Relaxed structures from a DFT study of atomic Ir adsorbed on Al/Ir-terminated IrAl(110) precovered with 5.9 Al(CH3) per nm²

They can include metastable forms and reference structures, such as a clean host or a free molecule. Learned potentials proposed many of the starting structures, and made any amorphous part.

A slab (Al38C6H18Ir33), relaxed in rev-vdW-DF2 with the first 32 atoms held:
95
Lattice="10.4141 0 0 -3.4714 9.8185 0 0 0 25" pbc="T T F"
Ir 0.868 1.227 6
Al 3.471 1.227 6
Ir 6.075 1.227 6
Al 8.678 1.227 6
Al 0 3.682 6
Ir 2.603 3.682 6
Al 5.207 3.682 6
Ir 7.81 3.682 6
Ir -0.868 6.136 6
Al 1.736 6.136 6
Ir 4.339 6.136 6
Al 6.943 6.136 6
Al -1.736 8.591 6
Ir 0.868 8.591 6
Al 3.471 8.591 6
Ir 6.075 8.591 6
Al 0 0 8.126
Ir 2.603 0 8.126
Al 5.207 0 8.126
Ir 7.81 0 8.126
Ir -0.868 2.455 8.126
Al 1.736 2.455 8.126
Ir 4.339 2.455 8.126
Al 6.943 2.455 8.126
Al -1.736 4.909 8.126
Ir 0.868 4.909 8.126
Al 3.471 4.909 8.126
Ir 6.075 4.909 8.126
Ir -2.603 7.364 8.126
Al 0 7.364 8.126
Ir 2.603 7.364 8.126
Al 5.207 7.364 8.126
Ir 0.862 1.219 10.21
Ir 6.075 1.235 10.237
Al 8.683 1.229 10.247
Ir 7.783 3.692 10.237
Ir -0.86 6.139 10.237
Al -1.735 8.597 10.248
Ir 0.887 8.568 10.237
Ir 6.08 8.598 10.214
Al 3.478 1.225 10.262
Al -0.004 3.687 10.261
Ir 2.608 3.688 10.254
Al 5.209 3.671 10.285
Al 1.725 6.135 10.288
Ir 4.336 6.133 10.253
Al 6.946 6.136 10.269
Al 3.469 8.593 10.27
Ir 2.629 0.021 12.33
Al 1.702 2.403 12.329
Ir -0.855 2.483 12.327
Ir 7.781 7.359 12.341
Ir 4.345 9.787 12.339
Ir 4.445 2.393 12.428
Al 8.671 4.903 12.416
Ir 0.773 4.986 12.428
Al 3.505 4.958 12.374
Al 5.218 7.378 12.351
Al 1.734 9.809 12.417
Al 0.006 0.007 12.547
Al 7.019 2.4 12.503
Ir 6.096 4.888 12.497
Al -0.076 7.417 12.502
Ir 2.575 7.376 12.504
Ir 2.598 3.675 14.223
Al 3.16 1.18 14.447
Al 0.062 3.348 14.447
Al 7.01 6.314 14.368
Al 3.627 8.713 14.368
Al 5.134 3.679 14.527
Al 1.742 6.061 14.533
H 0.038 7.245 16.023
C 0.971 6.693 16.239
C 3.3 0.523 16.302
C -0.573 3.209 16.31
C 5.934 3.235 16.277
C 7.028 6.575 16.311
C 3.923 8.824 16.304
H 5.927 2.138 16.394
H 9.146 2.362 16.417
H 6.972 3.578 16.39
H 0.736 9.731 16.439
H 7.111 7.652 16.529
H 4.841 9.404 16.49
H -1.034 9.694 16.53
H -1.102 4.124 16.622
H 7.905 6.081 16.76
H 6.133 6.184 16.817
H 1.623 7.364 16.814
H 4.035 7.839 16.782
H 3.094 9.346 16.809
H 0.714 5.84 16.887
H 3.327 1.341 17.038
H 0.267 3.064 17.008
H 5.345 3.651 17.109

A slab (Al38C6H18Ir33), relaxed in rev-vdW-DF2 with the first 32 atoms held:
95
Lattice="10.4141 0 0 -3.4714 9.8185 0 0 0 25" pbc="T T F"
Ir 0.868 1.227 6
Al 3.471 1.227 6
Ir 6.075 1.227 6
Al 8.678 1.227 6
Al 0 3.682 6
Ir 2.603 3.682 6
Al 5.207 3.682 6
Ir 7.81 3.682 6
Ir -0.868 6.136 6
Al 1.736 6.136 6
Ir 4.339 6.136 6
Al 6.943 6.136 6
Al -1.736 8.591 6
Ir 0.868 8.591 6
Al 3.471 8.591 6
Ir 6.075 8.591 6
Al 0 0 8.126
Ir 2.603 0 8.126
Al 5.207 0 8.126
Ir 7.81 0 8.126
Ir -0.868 2.455 8.126
Al 1.736 2.455 8.126
Ir 4.339 2.455 8.126
Al 6.943 2.455 8.126
Al -1.736 4.909 8.126
Ir 0.868 4.909 8.126
Al 3.471 4.909 8.126
Ir 6.075 4.909 8.126
Ir -2.603 7.364 8.126
Al 0 7.364 8.126
Ir 2.603 7.364 8.126
Al 5.207 7.364 8.126
Ir 0.868 1.227 10.218
Ir 2.624 3.662 10.233
Ir 7.809 3.688 10.237
Ir -0.868 6.137 10.215
Ir 0.87 8.585 10.237
Ir 6.055 8.611 10.233
Al 3.471 1.226 10.268
Ir 6.075 1.227 10.255
Al 8.679 1.228 10.268
Al 0 3.691 10.252
Al 5.218 3.685 10.282
Al 1.73 6.145 10.262
Ir 4.339 6.137 10.254
Al 6.948 6.128 10.262
Al -1.736 8.583 10.252
Al 3.461 8.588 10.281
Ir 2.612 0.043 12.341
Ir 9.538 2.412 12.341
Al 3.443 4.853 12.349
Ir 0.879 4.974 12.334
Ir 7.799 7.299 12.334
Al 5.236 7.42 12.348
Al 5.19 0.005 12.418
Al 6.959 2.449 12.418
Al 1.66 2.507 12.428
Ir 6.179 4.84 12.43
Ir 2.5 7.433 12.43
Al -3.396 9.766 12.428
Ir 7.804 0.015 12.489
Ir 4.347 2.439 12.491
Al -1.659 4.87 12.511
Al -0.077 7.403 12.512
Ir 4.34 6.137 14.213
Al 3.279 1.139 14.376
Al 8.867 1.316 14.375
Al 5.16 3.749 14.508
Al 1.794 5.841 14.462
Al 6.886 6.431 14.461
Al 3.517 8.524 14.507
C 2.925 1.159 16.304
C 9.225 1.29 16.303
C 5.749 3.252 16.328
C 1.078 5.762 16.298
C 7.602 6.5 16.297
C 2.937 9.052 16.32
H 8.353 5.705 16.441
H 0.323 6.553 16.446
H 6.322 0.318 16.472
H 2.01 0.581 16.507
H -0.369 1.989 16.53
H 6.798 3.563 16.465
H 0.578 4.794 16.462
H -2.307 7.465 16.467
H 1.961 8.59 16.54
H 9.531 0.284 16.636
H 5.669 2.184 16.568
H 2.776 2.183 16.685
H 3.744 0.706 16.882
H 8.35 1.584 16.901
H 5.154 3.806 17.073
H 1.855 5.89 17.067
H 6.825 6.371 17.065
H 3.649 8.668 17.07
